Simulation summary

| Compound | Symmetry | System | Method | Remark | Result |
|---|---|---|---|---|---|
| Zr₇NbPd₂ | Amm2 | - | r2SCAN | - | mean density of states in a window of roughly ±0.4 eV centred on E_F 1.093 states/eV per atom; maximum phonon frequency at Γ (simulation cell) 215.3 1/cm |
| Pb₂TeCl₂ | R-3m | - | r²SCAN+rVV10 | - | lowest Γ-point phonon frequency excluding acoustic modes (imaginary reported as negative) 41.38 1/cm |
| Hg₄SSe₂Te | R3m | - | Stillinger-Weber (force field) | - | elastic constant C44 16.55 GPa; Poisson's ratio ν_H in the Hill approximation 0.348; aggregate compressional wave velocity V_P 3.014 km s⁻¹; v_t (polycrystal) 1.456 km s⁻¹; Debye temperature from elastic constants 159.4 K |
| Ti4Si3GeTe4 | I-42m | - | LDA | doubtful: it includes the strain energy of another functional's geometry | excess enthalpy over a mechanical mixture of P4/nmm TiGeTe and P4/nmm TiSiTe 4.941 meV/atom |
| HfTiSi | Ima2 | - | PET-OMat-S (machine-learned potential) | - | lowest Γ-point phonon frequency excluding acoustic modes (imaginary reported as negative) 116.2 1/cm |
| ScAuCu | P4/mmm | - | r²SCAN+SOC | - | V/N 17 Å3/atom |
| LuNbO₄ | F-43m | - | PBEsol+D3(BJ)-ATM | - | VRH shear modulus G 10.14 GPa; Young's modulus E in the Hill approximation 29.05 GPa; elastic constant C11 81.14 GPa; elastic constant C12 66.92 GPa; elastic constant C44 12.87 GPa |
| Pt2Te2SeS | Pm | - | PBEsol | doubtful: it relaxed to a cell whose proportions differ from the given one's by over 8% | V/N 21 Å3/atom |
| Al₅As₃Sb₂ | R3m | - | PET-MAD-S 1.6+D3(BJ) (machine-learned potential) | without LO-TO splitting | highest phonon wavenumber at q = 0 (without LO–TO splitting) 377 1/cm |
| ThSe₂Cl₂ | C2/m | - | HISS+SOC | - | theoretical electronic band gap 2.3 eV |
| Bi₂S₂Se | Immm | - | PBEsol+D3(BJ) | - | theoretical E_g (direct) 0.791 eV |
| NaAgLiSb | P6₃mc | -1% biaxial strain parallel to (0001) | PBEsol0 | - | theoretical E_g (direct) 0.991 eV; E_strain 1.538 meV/atom; average in-plane stress (σ_xx + σ_yy)/2 (tensile > 0) -1.001 GPa |
| Rb₂NbMnF₆ | Fm-3m | - | PBEsol | - | electron band mass 0.47 m_0 |
| Hf₂ZrN | Cmmm | +1.2% uniaxial strain parallel to [010] | HSE06 | - | theoretical electronic band gap 0.0 eV |
| Ag₅BrI₄ | I4/mmm | +2% biaxial strain parallel to (110) | PBEsol | - | theoretical E_g (direct) 2.036 eV |
| gamma-TiAl | P4/mmm | - | PBEsol | - | lowest Γ-point phonon frequency excluding acoustic modes (imaginary reported as negative) 271.6 1/cm |
| K₂YCoO₄ | Pm | - | r²SCAN+rVV10 | doubtful: it includes the strain energy of another functional's geometry | E_f -2.0 eV/atom |
| PtSi₄C₄Sn | P3m1 | - | r2SCAN | - | mean density of states in a window of roughly ±0.2 eV centred on E_F 0.135 states/eV per atom |
| Zn8SeTe7 | P3m1 | -2% biaxial strain in the (10-10) plane | PET-OMAD-S (machine-learned potential) | without LO-TO splitting | highest phonon wavenumber at q = 0 (without LO–TO splitting) 226 1/cm |
| Ba2NI | R-3m | - | PBEsol | - | directionally averaged hole effective mass (harmonic mean) 1.303 m_0; VRH shear modulus G 17.96 GPa; Young's modulus E in the Hill approximation 46.94 GPa; elastic constant C11 60.92 GPa; elastic constant C12 28.91 GPa |
| Mg3SSe2 | Immm | +1% biaxial strain in the (001) plane | DD-RSH-CAM | - | theoretical E_g (direct) 3.233 eV |
| In3GaSe3S | Cm | +1.5% uniaxial strain along [001] | rVV10 | without LO-TO splitting | highest phonon wavenumber at q = 0 (without LO–TO splitting) 261 1/cm |
| MgZnSn₂As₄ | I-4 | +1% biaxial strain parallel to (100) | PBEsol | doubtful: the gap is so narrow that the bands may be crossed or inverted | theoretical electronic band gap 0.1 eV |
| YGa₄AlN₆ | P3m1 | - | GW (G₀W₀@PBE) | - | theoretical E_g (direct) 2.994 eV |